Calculated properties

* Pb2CaTe3 in #71, ε_[010] = -1%, uniaxial: HSE06 calculated min. direct gap 1.868 eV
* ZnRb2H4 in #139: PBEsol c33 27.18 GPa, c44 8.88 GPa, VRH Poisson's ratio 0.214, vL (polycrystal) 3.226 km/s, aggregate shear-wave velocity VS 1.945 km/s, Debye temperature from elastic constants 256.2 K